Simulation summary

monoclinic HfO2, F–Ti defect pair (F_i–Ti_Hf), charge -2, spin 1/2, about C1 symmetry, nucleus: F with 3 Hf at 2.19 to 2.37 Å and 5 O at 2.28 to 2.52 Å, part of the defect, 3.25 Å from the atom with the most spin
functional: PBEsol on HSE06 geometries
spin density integrated over the atom's Voronoi cell: 0.005 electrons

4H-SiC, Se substituting for C (Se_C), 4H polytype, charge +1, spin 1/2, on the hexagonal site of C, about Cs symmetry, nucleus: C with 4 Si at 1.87 to 1.89 Å, 3.17 Å from the atom with the most spin
functional: PBEsol on HSE06 geometries
spin density integrated over the atom's Voronoi cell: 0.020 electrons